Simulation summary

- monolayer WS2, etch step ClF3(g) → ClF2 (near the surface, with no covalent bond to it) + F (on 1 S), where the ClF2 is held as an anion (ClF3 breaking its Cl-F bond), 1.39 nm² cell: r2SCAN+rVV10 (remark: not checked against measurements) binding energy of the reactant to the surface (negative if bound) -0.37 eV, reaction energy from separated reactants to product -0.31 eV
- Si(001) 2x1 (rest of the surface covered with Cl), reaction BCl3(g) → BCl2* + Cl* (dissociative adsorption) at the two atoms of one dimer (bare Si and bare Si), 2.36 nm² cell: RPBE//r2SCAN+rVV10 (remark: not checked against measurements) initial-state adsorption energy ΔE_ads (negative if energetically favourable) 0.20 eV, reaction energy relative to the separated reactants -1.06 eV